Calculated properties

a regular Hf-O bond near the interface of HfO2 on Si(001), 1.7 Å into the amorphous HfO2 from interface 1, the upper (001) face of Si against HfO2, total charge 0, reaction: among the atoms of Hf-O + HF, a step that breaks Si-O, O-Hf, O-H and Hf-F and forms Si-F, O-H and O-Hf; RPBE (remark: one path at one site in one model; a more direct path may be much lower; an end point may not be fully relaxed; not checked against measurements); energy of the transition state relative to the neutral site alone and HF in the gas: 2.16 eV
PbZrO3 (No. 55), B-on-Zr substitution; HSE06 (remark: an unsure finite-size correction; the host's gap is unsure; not checked against measurements); transition level above valence band (-1/-5): 3.56 eV; transition level below conduction band (-1/-5): 0.36 eV
amorphous In-Ga-Zn oxide (In:Ga:Zn = 1:2:1), Zn atom (bonded to 4 O; to 5 O without the defect; 3.66 Å from the defect) at an O vacancy holding one H (charge -1; as H on metal; the missing O was bonded to 1 In and 2 Ga; nearest metals Ga at 1.9 Å, Ga at 1.9 Å, Zn at 3.0 Å, Ga at 3.1 Å and Ga at 3.2 Å); HSE06 on r²SCAN geometries (remark: such values missed their lab check; a learned potential made the glass; it may ionize in a larger cell; metals trap two of the electrons, and in HSE06 such forms are almost never as stable as charge +1; includes a lasting rearrangement of the glass); quadrupole coupling C_Q of ⁶⁷Zn: -20.2 MHz
HfB2 (No. 191), diffusion of interstitial vanadium; r2SCAN (remark: not checked against measurements); migration barrier (within the (001) plane): 1.39 eV; migration barrier (in all three dimensions): 1.41 eV; energy of the true interstitial above the lowest form, where it takes a host atom's site: 0.50 eV; migration barrier as a true interstitial, never resting on a host atom's site: 0.88 eV
the aqueous oxidation of the Ge-H bond of GeH3-H by ClO⁻, 3 further explicit waters, etchant at 1 mol/L, one-step oxidation; ωB97M-V/SMD//B3LYP-D4 (remark: this method missed its lab check); Gibbs energy of the reactant complex relative to the separated reactants (25 °C): 27.4 kJ/mol; Gibbs energy of the transition state relative to the separated reactants (Ge-O forms, H-O forms, Ge-H breaks and O-Cl breaks, 25 °C): 134.8 kJ/mol; Gibbs energy of the product complex relative to the separated reactants (25 °C): -318.9 kJ/mol
gas-phase protolysis Pt(CH3)(cod)(OH) + H2O → Pt(cod)(OH)2 + CH4, cod: 1,5-cyclooctadiene; ωB97X-D3(BJ); Pt-C distance (reacting bond in the first reactant): 2.04 Å; Pt-C Mayer bond order (reacting bond in the first reactant): 0.93; Hirshfeld charge on the Pt in the first reactant: 0.43 e; H-O distance (reacting bond in the second reactant): 0.96 Å; H-O Mayer bond order (reacting bond in the second reactant): 1.00
alpha-quartz SiO2, P-on-Si substitution complexed with a Mg-on-Si substitution, net magnetization 1 μB (q = +2), 0 μB (q = +1); HISS (remark: it has rearranged away from the named sites; this method missed its lab check); transition level above valence band (+2/+1): 1.28 eV; transition level below conduction band (+2/+1): 7.70 eV
the reaction Ti(N(CH3)2)(NH3)(Cp)* → Ti(N(CH3)2)(Cp)* + NH3* on N/Ti-terminated TiN(100); rev-vdW-DF2; Ti-N distance in the transition state (breaking bond): 2.75 Å; magnitude of the transition state's imaginary frequency (rigid slab): 53 cm-1; net Bader charge on the adsorbate in the transition state: 0.10 e; zero-point correction to the forward barrier: -0.02 eV
Si GB diffusion in fcc Ir (along the Σ3(112)[1-10] STGB); PBEsol (remark: the same calculation in r2SCAN missed its lab check); segregation energy from its most stable site in bulk Ir (negative if bound): -0.50 eV
interstitial H in non-crystalline In-Ge oxide of metal ratio In:Ge = 5:1, mean of the samples; DD-PBE0 (remark: a learned potential made the glass; the activation energy is too high, to judge by measurements on In-Ga-Zn oxides); long-range migration barrier from the deepest site (charge +1): 1.20 eV
sublimation 1/2 Y2(OtBu)2(C5H5)4(s) → YC14H19O(g), molecular solid, space group: P21/c, formula units per primitive cell: 2, packing: hypothetical, from the Er analog; rev-vdW-DF2 (remark: this method missed its lab check on differences between like compounds; this functional's sublimation energies depend on the pseudopotentials); static sublimation energy (no vibrations): 182.2 kJ/mol; sublimation enthalpy at 298 K: 173.2 kJ/mol
reaction Al(CH3CH(CH2)CH3)Cl* → Al(CH3CH(CH2)CH3)* + Cl* on Al/Cu-terminated η2-CuAl(001) (axes b < c < a); harmonic transition-state theory on rev-vdW-DF2 (remark: this method missed its lab check on barriers); log10 of the forward rate constant in s⁻¹ (200 °C): 7.6; log10 of the forward rate constant in s⁻¹ (300 °C): 8.5; log10 of the forward rate constant in s⁻¹ (400 °C): 9.1; log10 of the backward rate constant in s⁻¹ (300 °C, per site at unit coverages): 9.1
rutile SnO2 (P42/mnm), In on Sn's site; DD-RSH-CAM; displacement of the In atom from the lattice site (charge +1): 0.27 Å
beta-Ga2O3 (No. 12), P-on-O substitution, O site in a shell of 3 Ga, mean radius 1.91 Å, charge states +1 and 0 with net moments of 0 μB and 1 μB respectively, the +1 state being metastable; r2SCAN (remark: a lower electronic state was found; one charge is never the lowest (negative U); from an extrapolated curve; such values missed their lab check); relaxation energy (charge 0, from the geometry of charge +1): 2.22 eV
monoclinic HfO2 (P21/c), C on O's site next to Y on Hf's site, charge +2, spin 1/2, on the O site with 3 Hf at a mean 2.08 Å, about C1 symmetry, nucleus: Hf with 6 O at 2.03 to 2.28 Å and 1 C at 2.52 Å, 2.52 Å from the atom with the most spin; PBEsol on HSE06 geometries; net spin on the atom (in its Voronoi cell): 0.056 electrons
amorphous indium gallium oxide with an atomic In:Ga ratio of 1:2, Ga atom (neighbours O at 1.89, 1.89, 1.91, 2.00 and 2.07 Å; nearest metal Ga at 3.08 Å; 2.56 Å from the defect) at interstitial H (charge +1; as a hydroxyl; nearest metals Ga at 2.3 Å, Ga at 2.5 Å, Ga at 2.6 Å, In at 2.8 Å and In at 2.9 Å); HSE06 ΔSCF on r²SCAN geometries (remark: not checked against measurements; a learned potential made the glass; without the cell's charged background, about 0.2 eV higher per unit of positive charge); core-level Ga 2p binding-energy shift (relative to its element's mean in the defect-free film): 0.18 eV
Pt(111): cyclo[CH2CH2CH2CHCH]* → cyclo[CH2CH2CHCHCH]* + H*; RPBE//rev-vdW-DF2 (remark: not checked against measurements); reaction energy (each species adsorbed separately): 0.02 eV
near-interface Ge dangling bond backed by three Ge, HfO2 on Ge(001), 0.7 Å into the Ge from interface 2, the lower (001) face of Ge against HfO2, total charge 0, reaction: Ge-H → bare Ge + H in a nearby bond; RPBE + transition-state theory with a kT/h prefactor (remark: one path at one site in one model; not checked against measurements); log10 of the zero-point-corrected forward rate per second (at 125 °C): -5.4; log10 of the zero-point-corrected forward rate per second (at 400 °C): 2.3; log10 of the zero-point-corrected reverse rate per second (at 125 °C): 8.4; log10 of the zero-point-corrected reverse rate per second (at 400 °C): 10.5
H-adsorbed β-Si3N4(10-10) (4.5 atoms/nm² added to the pristine surface), reaction 1/2 H2(g) → H(surface), A = 1.32 nm² per surface cell; r²SCAN+rVV10 (remark: not checked against measurements; a rebuilt layer, which a real surface needn't reach); mean reaction energy (from zero up to this coverage): -1.69 eV; mean reaction energy (from 3.0 per nm² up to this coverage): -1.72 eV
bare Mo(110), Al atom (bonded to C, and to 3 Mo of the surface) of intact adsorbed AlHMe2, coverage 0.89 per nm²; r²SCAN ΔSCF on r²SCAN+rVV10 geometries (remark: not checked against measurements; partly dissociated, with a bond stretched by over 18%; at best metastable, as a reacted form is lower); core-level Al 2p3/2 binding-energy shift (relative to Al bonded to H and 2 C in gaseous AlHMe2, after adding the adsorbate-free surface's work function): -2.59 eV; initial-state part of the Al 2p3/2 shift (relative to Al bonded to H and 2 C in gaseous AlHMe2, after adding the adsorbate-free surface's work function): 0.83 eV; final-state (screening) part of the Al 2p3/2 shift (relative to Al bonded to H and 2 C in gaseous AlHMe2, after adding the adsorbate-free surface's work function): -3.42 eV
atomic N adsorbed on hydroxylated α-Al2O3(0001), with 5.1 terminal OH and 5.1 bridging OH per nm², coverage 0.73 per nm², reacted: NH (with H from the surface, on Al and O); r²SCAN+rVV10 (remark: not checked against measurements; other products may be lower); reactive adsorption energy from the gas (negative if exothermic): -1.67 eV
NH3* + I* → NH2* + HI* step on Ni/Si-terminated NiSi(010) in the b < a < c axis setting; RPBE//rev-vdW-DF2 (remark: not checked against measurements); reaction energy (each species adsorbed separately): 1.27 eV
amorphous gallium zinc oxide with an atomic Ga:Zn ratio of 1:5, O atom (bonded to 1 Ga and 3 Zn; 3.73 Å from the defect) at an O vacancy with one H 2.6 Å away (charge -1; as H on metal; the missing O was bonded to 1 Ga and 2 Zn; the metals nearest to the vacant site are Zn at 1.4 Å, Zn at 1.5 Å, Zn at 1.8 Å, Ga at 2.5 Å and Zn at 2.9 Å); LAK on r²SCAN geometries (remark: such values missed their lab check; a learned potential made the glass; it may ionize in a larger cell; metals trap two of the electrons, and in HSE06 such forms are almost never as stable as charge +1); quadrupole coupling C_Q of ¹⁷O: 2.80 MHz
Pd at the (20-21)[1-210] symmetric tilt grain boundary in hcp Ru, substituting on the most compressed Ru site, one solute atom per 0.72 nm²; r2SCAN (remark: this method missed its lab check); segregation energy from a substitutional site in bulk Ru (negative if bound): -0.15 eV